Simulation summary

crystal & symmetry & system & method & remark & result \\
\hline
ScAsS$_{3}$ & P2$_{1}$/m & - & r²SCAN+D4 & - & magnetic moment 0.00 μB/atom \\
DyGa$_{3}$ & Pm$\bar{3}$m & - & r²SCAN & 4f levels left out & computed band-gap energy 0.00 eV \\
ZrSnO$_{4}$ & P2/c & start: r²SCAN & G0W0 from r²SCAN & - & smallest vertical quasi-particle gap at the G₀W₀ level with an r²SCAN reference 5.88 eV; r2SCAN-based G0W0 direct–fundamental gap difference 0.11 eV \\
Pd$_{3}$Bi$_{2}$ & Cmcm & - & r²SCAN & - & magnetic moment 0.00 μB/atom \\